Computed values

With vdW-DF-cx, we obtain for Zn substituting for Pd in PdAl in P213 (1 in 16) (remark: doubtful: it includes the strain energy of another functional's geometry) a ΔE_sub of 1.26 eV.